DFT results

Crystal	Symmetry	Case	Functional	Result
Li6PAs	P-6m2	+1.5% equibiaxial strain in (10-10)	AM05	hole mass (harmonic mean over directions) 0.487 m_e; energy relative to the unstrained cell 2.033 meV/atom; mean in-plane stress, positive in tension 1.316 GPa
β-Si3N4	P63/m	-	PBE+D3	hole mass (harmonic mean over directions) 1.029 m_e